First-principles data

Q: What does r2SCAN on r2SCAN+rVV10 geometries give for a surface Y atom (bonded to 6 O, and to Cl of the adsorbate; 1.5 Å below the adsorbate-free surface's top heavy atom; one of 4 alike) beside reacted HfCl4 (split into Cl3Hf (on O and Y) and Cl (on Y)) on hydroxylated (111)-oriented slab of bixbyite Y2O3 with 3.1 bridged OH groups per nm² (coverage = 0.52/nm2) (remark: other products may be lower)?
A: The net Bader charge of the yttrium atom in the ground state is 2.23 e, the Bader charge on core-ionised Y, counting the hole's positive charge is 2.54 e and the peak-to-peak variation of the initial-state yttrium 3d5/2 shift among like atoms is 0.50 eV.